Simulation summary

compound; symmetry; functional; conduction-band DOS effective mass from HSE06 [m_e]
AgInSnSe4; I-4; HSE06 with spin-orbit coupling where it matters, at 300 K; 0.15